DFT results

Ba2AuSn (P4/mmm) | DFT-r2SCAN | interband ε2 (0.5 eV): 32 | interband ε2 (0.75 eV): 18 | interband ε2 (1 eV): 16 | interband ε2 (1.25 eV): 16 | interband ε2 (1.5 eV): 16 | interband ε2 (2 eV): 17